orthorhombic LaAuTe (Pnma, no. 62) by DFT (r2SCAN) -> volume 29.3 Å³/atom
SrCdFe2O6 (P21) by DFT (r2SCAN) -> energy of formation -1.78 eV/atom
orthorhombic KMg₂InCl₆ (Pmn2₁, no. 31) by DFT (r2SCAN) -> energy of formation -1.94 eV/atom
CsCl-type ScPt by DFT-PBE -> bulk modulus 138 GPa